Computed values

- rhombohedral InSc3Y3N7 (space group R3m, #160): PBE (remark: doubtful: it includes the strain energy of another functional's geometry) formation energy from the elements -1.71 eV/atom
- orthorhombic WTaGe2Si2 (space group Amm2, #38): PBEsol electronic density of states near the Fermi level (within about 0.2 eV) 0.248 states/eV per atom